Computed values

| Crystal | System | Method | Remark | Hf 4f7/2 binding energy (referenced to the vacuum level of the adsorbate-free surface, calibrated to one measured line) [eV] |
|---|---|---|---|---|
| (-111)-oriented monoclinic HfO2 after surface hydroxylation (2.3 × 10¹⁴ terminal and 2.3 × 10¹⁴ bridging OH groups/cm²) | surface Hf atom (bonded to 6 O, and to O of the adsorbate; 1.6 Å below the adsorbate-free surface's top heavy atom; one of 2 alike) beside the adsorbed product of the step O-Si(OEt)3* + H2O → O-Si(OH)(OEt)2* + EtOH (earlier: Si(OEt)4 binds at O-H and loses OEt as EtOH), adsorbed at an areal density of 0.76/nm² | r²SCAN ΔSCF on r²SCAN+rVV10 geometries | its lab check passed, but had no case like this; its calibration, in a metal, may not carry over; the product may have lower forms; less sure for a transition metal in a compound | 21.51 |